Tantalum on the silicon sublattice at the Si-core Lomer dislocation in SiC [F-43m, no. 216] (Burgers vector 1/2⟨110⟩, line along ⟨110⟩, glide plane (001), core structure: 5/7 ring, one defect per 12.3 Å of line) was studied in HSE06 on r²SCAN geometries (remark: the same calculation in r2SCAN missed its lab check in Si; the crystal between the cell's cores is strongly sheared), where its defect–dislocation binding energy for q = +1, positive for attraction equals 1.47 eV. Within HSE06 on r²SCAN geometries, indium impurity on a germanium site at a pure-edge Lomer dislocation in Ge [Fd-3m, no. 227] (Burgers vector 1/2⟨110⟩, line along ⟨110⟩, glide plane (001), core structure: 5/7 ring, one defect per 16.1 Å of line) (remark: the same calculation in r2SCAN missed its lab check in Si; an electronic state is unsure; the crystal between the cell's cores is strongly sheared) is found to have a defect–dislocation binding energy for q = -1, positive for attraction of 1.20 eV. Within dielectric-dependent r²SCAN hybrid on r²SCAN geometries, interstitial Li at the Ga core of the 90° Shockley partial in GaP [F-43m] (Burgers vector 1/6⟨112⟩, line along ⟨110⟩, glide plane (111), core structure: glide set, with the double-period reconstruction, one defect per 15.4 Å of line) (remark: the same calculation in r2SCAN missed its lab check in Si; includes the potential of a charged line, which depends on the cell) is found to have a defect–dislocation binding energy for q = +1, positive for attraction of 0.71 eV. C on Ga's site at the Ga core of the Lomer edge dislocation in GaAs [F-43m] (Burgers vector 1/2⟨110⟩, line along ⟨110⟩, glide plane (001), core structure: 5/7 ring, one defect per 16.0 Å of line) was studied in HSE06 on r²SCAN geometries (remark: the same calculation in r2SCAN missed its lab check in Si; includes the potential of a charged line, which depends on the cell; the crystal between the cell's cores is strongly sheared), where its dislocation binding energy for a Fermi level 0.28 eV above the valence band maximum, positive if attractive equals 2.27 eV and its dislocation binding energy for a Fermi level 0.69 eV above the valence band maximum, positive if attractive equals 2.27 eV. N_As at the As core of the 30° Shockley partial dislocation in BAs [F-43m, no. 216] (Burgers vector 1/6⟨112⟩, line along ⟨110⟩, glide plane (111), core structure: glide set, with its core atoms paired along the line, one defect per 13.5 Å of line) was studied in HSE06 on r²SCAN geometries (remark: the same calculation in r2SCAN missed its lab check in Si; includes the potential of a charged line, which depends on the cell), where its E_b to the dislocation (E_b > 0 attractive), E_F at midgap, q_core = -2, q_bulk = 0 equals 2.02 eV. Within HSE06 on r²SCAN geometries, lithium interstitial at the extrinsic Frank partial in Si [Fd-3m, no. 227] (Burgers vector 1/3⟨111⟩, line along ⟨110⟩, fault plane (111), core structure: 5/7 ring, with every atom fourfold, one defect per 15.4 Å of line) (remark: the same calculation in r2SCAN missed its lab check) is found to have a defect–dislocation binding energy for q = +1, positive for attraction of 0.29 eV. O on P's site at the In core of the perfect 60° dislocation in InP [F-43m] (Burgers vector 1/2⟨110⟩, line along ⟨110⟩, glide plane (111), core structure: glide set, with a 5/7 ring and a single period, one defect per 16.7 Å of line) was studied in dielectric-dependent r²SCAN hybrid on r²SCAN geometries (remark: the same calculation in r2SCAN missed its lab check in Si; includes the potential of a charged line, which depends on the cell), where its defect–dislocation binding energy for q = +1, positive for attraction equals 0.78 eV. Within DFT (r2SCAN), Zn on Ga's site at the threading edge (a-type) dislocation in GaN [P63mc] (Burgers vector 1/3⟨11-20⟩, line along [0001], glide plane (1-100), core structure: 5/7 ring, one defect per 10.4 Å of line) (remark: this method missed its lab check in Si) is found to have a binding energy to the dislocation, positive if they attract, Fermi level 51% of the way up the gap, charge +1 at the core and -1 in the bulk of 1.07 eV, a defect–dislocation binding energy for q = +1, positive for attraction of 3.33 eV, a defect–dislocation binding energy for q = 0, positive for attraction of 1.78 eV and a defect–dislocation binding energy for q = -1, positive for attraction of 0.52 eV. Au_W at the 1/2⟨111⟩ screw dislocation in W [Im-3m, no. 229] (1/2⟨111⟩ dislocation, line along ⟨111⟩, one defect every 8.2 Å along the dislocation) was studied in RPBE on PBEsol geometries (remark: the same calculation in r2SCAN missed its lab check), where its segregation energy to the dislocation, sign chosen so that positive means attraction equals 1.23 eV. Al-site Fe at the 30° As-core Shockley partial in AlAs [F-43m, no. 216] (Burgers vector 1/6⟨112⟩, line along ⟨110⟩, glide plane (111), core structure: glide set, with its core atoms paired along the line, one defect per 16.1 Å of line) was studied in DFT (r2SCAN) (remark: this method missed its lab check in Si), where its defect–dislocation binding energy for q = 0, positive for attraction equals 0.06 eV. Within HSE06 on r²SCAN geometries, the carbon vacancy at the 30° Shockley partial dislocation core in C [Fd-3m, no. 227] (Burgers vector 1/6⟨112⟩, line along ⟨110⟩, glide plane (111), core structure: glide set, with its core atoms paired along the line, one defect per 10.1 Å of line) (remark: the same calculation in r2SCAN missed its lab check in Si) is found to have a dislocation binding energy for a Fermi level 0.07 eV above the valence band maximum, positive if attractive of 2.23 eV and a dislocation binding energy for a Fermi level 5.13 eV above the valence band maximum, positive if attractive of 2.90 eV. Within HSE06 on r²SCAN geometries, substitutional Ge on the Al site at a perfect basal ⟨a⟩ screw dislocation in AlN [P6_3mc, no. 186] (Burgers vector 1/3⟨11-20⟩, line along ⟨11-20⟩, core structure: shuffle set, in the middle of a six-membered ring, one defect per 12.4 Å of line) (remark: the same calculation in r2SCAN missed its lab check in Si) is found to have a defect–dislocation binding energy for q = +1, positive for attraction of 0.12 eV and a defect–dislocation binding energy for q = -1, positive for attraction of 2.12 eV. Zn_Ta at the 1/2⟨111⟩ screw dislocation in Ta [Im-3m, no. 229] (1/2⟨111⟩ dislocation, line along ⟨111⟩, one defect every 8.5 Å along the dislocation) was studied in RPBE on PBEsol geometries (remark: the same calculation in r2SCAN missed its lab check), where its segregation energy to the dislocation, sign chosen so that positive means attraction equals 0.28 eV. Within RPBE on PBEsol geometries, substitutional Ti (Al site) at the 1/2⟨110⟩ dislocation of 60° character in Al [Fm-3m, no. 225] (b = 1/2⟨110⟩, line direction ⟨110⟩, slip plane (111), defect spacing of 8.5 Å along the line) (remark: the same calculation in r2SCAN missed its lab check; only the best place tried, as it's hardly bound or is repelled) is found to have a segregation energy to the dislocation, sign chosen so that positive means attraction of -0.01 eV. Within HSE06 on r²SCAN geometries, Sb-site P at the 30° Ga-core Shockley partial in GaSb [F-43m, no. 216] (Burgers vector 1/6⟨112⟩, line along ⟨110⟩, glide plane (111), core structure: glide set, with its core atoms paired along the line, one defect per 17.3 Å of line) (remark: the same calculation in r2SCAN missed its lab check in Si; an electronic state is unsure) is found to have a dislocation binding energy for a Fermi level 0.1 eV above the valence band maximum, positive if attractive of 0.20 eV and a dislocation binding energy for a Fermi level 0.69 eV above the valence band maximum, positive if attractive of 0.20 eV. P-site Si at the 30° Al-core Shockley partial in AlP [F-43m, no. 216] (Burgers vector 1/6⟨112⟩, line along ⟨110⟩, glide plane (111), core structure: glide set, with its core atoms paired along the line, one defect per 15.5 Å of line) was studied in dielectric-dependent r²SCAN hybrid on r²SCAN geometries (remark: the same calculation in r2SCAN missed its lab check in Si; includes the potential of a charged line, which depends on the cell), where its binding energy to the dislocation, positive if they attract, Fermi level 55% of the way up the gap, charge +1 at the core and -1 in the bulk equals 0.90 eV.